Q: What does r²SCAN+rVV10 give for triclinic C10H28Cl2N2O2S2 (#2)?
A: The elastic constant (C44) is 5.6 GPa, the elastic constant (C55) is 8.2 GPa, the elastic constant (C66) is 6.0 GPa, the elastic constant (C14) is 0.2 GPa, the elastic constant (C15) is -4.0 GPa and the elastic constant (C16) is 0.0 GPa.

Q: What does r2SCAN give for tetragonal SrLaPd4Si4 (#123)?
A: The elastic constant (C11) is 186 GPa, the elastic constant (C12) is 67.5 GPa, the elastic constant (C13) is 86.5 GPa, the elastic constant (C33) is 169 GPa, the elastic constant (C44) is 65.2 GPa and the elastic constant (C66) is 42.3 GPa.

Task: estimate the r2SCAN result for Sc3CuSi3 (C2/m).
Answer: elastic constant (C11) 216 GPa, elastic constant (C12) 67.4 GPa, elastic constant (C13) 49.8 GPa, elastic constant (C22) 201 GPa, elastic constant (C23) 70.3 GPa and elastic constant (C33) 219 GPa

Task: estimate the r2SCAN result for NbVSi (Pnma).
Answer: elastic constant (C11) 364 GPa, elastic constant (C12) 177 GPa, elastic constant (C13) 102 GPa, elastic constant (C22) 293 GPa, elastic constant (C23) 126 GPa and elastic constant (C33) 403 GPa

Task: estimate the r²SCAN+rVV10 result for Y3Te2Se2 (C2/m).
Answer: elastic constant (C11) 88.9 GPa, elastic constant (C12) 36.5 GPa, elastic constant (C13) 30.7 GPa, elastic constant (C22) 103 GPa, elastic constant (C23) 14.5 GPa and elastic constant (C33) 100 GPa

Task: estimate the r2SCAN result for Ta4GaSi (P4/mcc).
Answer: elastic constant (C11) 345 GPa, elastic constant (C12) 163 GPa, elastic constant (C13) 137 GPa, elastic constant (C33) 359 GPa, elastic constant (C44) 156 GPa and elastic constant (C66) 137 GPa

Q: What does r2SCAN give for rhombohedral Mg2B (#160)?
A: The elastic constant (C11) is 189 GPa, the elastic constant (C12) is 35.7 GPa, the elastic constant (C13) is 18.2 GPa, the elastic constant (C33) is 114 GPa, the elastic constant (C44) is 19.7 GPa and the elastic constant (C14) is 3.8 GPa.

Task: estimate the r²SCAN+rVV10 result for monoclinic RbAg2IBr2 (#11).
Answer: elastic constant (C44) 5.9 GPa, elastic constant (C55) 6.3 GPa, elastic constant (C66) 7.2 GPa, elastic constant (C15) 1.6 GPa, elastic constant (C25) 0.5 GPa and elastic constant (C35) 0.3 GPa

Task: estimate the r2SCAN result for monoclinic Ba3Zn8Ga3 (#12).
Answer: elastic constant (C44) 37.8 GPa, elastic constant (C55) 29.8 GPa, elastic constant (C66) 26.4 GPa, elastic constant (C15) 7.8 GPa, elastic constant (C25) 2.9 GPa and elastic constant (C35) 9.8 GPa

Q: What does r2SCAN give for Mn3CoRu2As3 (Amm2)?
A: The elastic constant (C44) is 66.4 GPa, the elastic constant (C55) is 74.2 GPa and the elastic constant (C66) is 66.8 GPa.

Task: estimate the r2SCAN result for orthorhombic Ti5ON4 (#71).
Answer: elastic constant (C44) 140 GPa, elastic constant (C55) 221 GPa and elastic constant (C66) 149 GPa

Q: What does r²SCAN+rVV10 give for monoclinic KH7C3O3 (#12)?
A: The elastic constant (C11) is 49.0 GPa, the elastic constant (C12) is 43.6 GPa, the elastic constant (C13) is 10.7 GPa, the elastic constant (C22) is 65.3 GPa, the elastic constant (C23) is 8.8 GPa and the elastic constant (C33) is 28.5 GPa.

Q: What does r²SCAN+rVV10 give for monoclinic Li2Sn(OH)6·2H2O (#14)?
A: The elastic constant (C11) is 102 GPa, the elastic constant (C12) is 18.2 GPa, the elastic constant (C13) is 39.7 GPa, the elastic constant (C22) is 90.6 GPa, the elastic constant (C23) is 18.5 GPa and the elastic constant (C33) is 98.9 GPa.

Task: estimate the r2SCAN result for Y2Sn5 (Pmmn).
Answer: elastic constant (C44) 35.7 GPa, elastic constant (C55) 39.7 GPa and elastic constant (C66) 61.7 GPa

Task: estimate the r2SCAN result for BaAuO2 (C2/m).
Answer: elastic constant (C44) 17.4 GPa, elastic constant (C55) 34.4 GPa, elastic constant (C66) 24.0 GPa, elastic constant (C15) 0.1 GPa, elastic constant (C25) 0.4 GPa and elastic constant (C35) 1.1 GPa

Q: What does r2SCAN give for tetragonal Mn2ZnAl (#123)?
A: The elastic constant (C11) is 165 GPa, the elastic constant (C12) is 28.7 GPa, the elastic constant (C13) is 69.4 GPa, the elastic constant (C33) is 106 GPa, the elastic constant (C44) is 101 GPa and the elastic constant (C66) is 72.1 GPa.